ωB97M-V//r2SCAN+rVV10 gives the reaction Ru(PhEt)(Et-chd) → Ru(PhEt)* + Et-chd (Ru(PhEt)(Et-chd) = (1-ethyl-1,4-cyclohexadiene)(ethylbenzene)ruthenium) at a full inhibitor layer of acetic acid (bound by AcOH + NH2* → C2H3O2* + NH3; 4.3 per nm²) on NH2/NH-terminated amorphous Si3N4 (4.3 NH2/nm², 4.3 NH/nm²) (1.16 nm² supercell) (remark: not checked against measurements; a spectator ligand has slipped on or left its metal; its edge-sharing tetrahedra may be unusually reactive; one patch of a glass that a learned potential made; the separated products may be too high; the slab has a lower form) a reaction energy from the separated reactants to the separated products of 1.95 eV.

HSE06-D3(BJ)//r2SCAN+rVV10 gives the reaction GeH3CH3(g) → GeH2CH3* + H* (dissociative adsorption) at neighbouring atoms of two dimers in one row (bare Si and bare Si) on clean Si(001) 2×1 (2.36 nm² surface cell) (remark: not checked against measurements; other bonds change too; the product isn't quite the equation's) a reaction energy with the separated reactants as the zero of energy, to the product of -2.08 eV.

r2SCAN+rVV10//rev-vdW-DF2 gives the reaction CH2NHC* → CHNHC* + H* on Ru(10-11) (remark: not checked against measurements) an energy of reaction with all species adsorbed separately of -0.37 eV.

rev-vdW-DF2//r2SCAN+rVV10 predicts that the reaction O-H* + Zr(NMe2)4 → O-Zr(NMe2)3* + HNMe2 (with further changes of bonds; Zr(NMe2)4 = tetrakis(dimethylamido)zirconium) on amorphous SiO2 surface bearing 4.1 OH groups per nm² (1.45 nm² supercell) (remark: not checked against measurements; one patch of a glass that a learned potential made; other bonds change too; the slab has a lower form) has an adsorbed-product state energy with respect to the isolated reactants of -3.14 eV, a reaction energy from the separated reactants to the separated products of -1.97 eV and a gaseous product desorption energy of 1.17 eV.

rev-vdW-DF2//r2SCAN+rVV10 gives the reaction [C4H9S]* + AlMe2(OiPr) → Me* + [C4H9S]AlMe(OiPr) (AlMe2(OiPr) = isopropoxodimethylaluminium) at a full inhibitor layer of butanethiol (bound by BuSH → C4H9S* + ½ H2; 6.1 per nm²), less one molecule per cell, on clean Cu(111) (1.48 nm² supercell) (remark: not checked against measurements; the separated products may be too high) a reaction energy from the separated reactants to the separated products of 0.89 eV.

r2SCAN+rVV10//rev-vdW-DF2 predicts that the elementary step MoO(C2H5)F3* + * → MoOF3* + C2H5* on Mo(110) (remark: this method puts whole depositions too far uphill) has an energy of reaction with all species adsorbed separately of -0.63 eV.

RPBE//rev-vdW-DF2 gives the reaction CNH2* → NH2* + C* on N-terminated ε-TaN(10-11) (remark: not checked against measurements) an energy of reaction with all species adsorbed separately of -0.61 eV.

optB88-vdW//rev-vdW-DF2 gives the reaction Ti(N(CH3)2)2Cl2* + H* → Ti(N(CH3)2)Cl2* + HN(CH3)2* on Al-terminated Al3Ti(110) (remark: this method puts whole depositions too far uphill) an energy of reaction with all species adsorbed separately of 0.06 eV.